DFT results

Q: What does HSE03 give for NaCl-type mercury sulfide?
A: The theoretical bandgap is 0.00 eV.
In experiments on HgS (cinnabar (alpha), P3121), the band gap is 2.1 eV (direct).